one-layer MoS2 with 2.9 S atoms per nm² replaced by F, recoil ejection of MoF from the surface, Mo at z_top − 1.53 Å (z_top = highest atom), MoF kicked as one unit along the outward normal with its shared ligands, bonded to the surface via 5 Mo-S and 1 F-Mo, A = 1.40 nm², T = 0 K, 14.24 eV recoil, single trajectory | r²SCAN molecular dynamics | greatest atomic displacement in the substrate at the instant the recoiling MoF escapes: 0.69 Å